Simulation summary

[r2SCAN] Heusler CuAuZn₂: volume-normalised absorption cross-section of a small spherical particle in water over 400–700 nm = 24 μm²/μm³, volume-normalised absorption cross-section of a small spherical particle in water over 700–1350 nm = 0.56 μm²/μm³